First-principles data

CoPd4Ni3 [P3m1, no. 156] | hybrid DFT (HSE06) (remark: doubtful: it includes the strain energy of another functional's geometry) | energy of formation -0.02 eV per atom
In6N3PAs2 [Cm, no. 8], neutral phosphorus antisite on the nitrogen site (site 1 of 3), 36 atoms per supercell, pure elements as reference | hybrid DFT (HSE06) (remark: doubtful: it includes the strain energy of another functional's geometry) | defect formation energy -1.22 eV
ZrTiSe4 [C2/m] | r2SCAN+D3(BJ) | mean spacing of the layers 6.102 Å
Sc6Te5BrS6 [P-1], far pair | hybrid DFT (HSE06) (remark: doubtful: it includes the strain energy of another functional's geometry) | interaction energy of the pair (negative for attraction) -0.303 eV
InAl5 [P4/mmm, no. 123] | DFT (r2SCAN) | lattice constant a 2.939 Å | lattice constant c 12.22 Å
BaIr2Sn2 [P4/nmm, no. 129], (100) surface, t_film = 4.5 Å | r2SCAN+D3(BJ)-ATM | work function 3.33 eV
HfZrSe3Te [C2/m, no. 12], neutral hafnium antisite on the zirconium site (next to 6 Se), 36 atoms per supercell, pure elements as reference | r2SCAN+D3(BJ)-ATM | defect formation energy 0.10 eV
Ba2AuGa3Al4 [P-4m2], neutral Al-on-Ga antisite (4-fold site), 30-atom cell, from the pure elements | DFT (r2SCAN) | defect formation energy 0.24 eV